First-principles data

[DFT (r2SCAN)] ZrTeS₄, antimony replacing tellurium (SbTe) in a sheet, 1/6 substitution (remark: doubtful): substitutional energy = -0.7 eV
[MS1] ordered RhNiAs₀.₅P₀.₅ in P4mm, cobalt replacing arsenic (CoAs), 1/4 substitution (remark: doubtful: it includes the strain energy of another functional's geometry): substitutional energy = 2.4 eV